Ag(001) on SiO2(100) (rutile structure) by r2SCAN+rVV10 with HSE06 band edges => n-SBH 2.02 eV [expt.: Ag on SiO2: Schottky barrier for electrons 4.2 eV (metal Fermi level to SiO2 conduction band edge, MOS structure)]